First-principles data

- NaGaH4 (sodium gallium hydride) (F-43m, #216): HSE06 calculated lowest direct bandgap 5.788 eV, directionally averaged hole effective mass (harmonic mean) 0.828 mₑ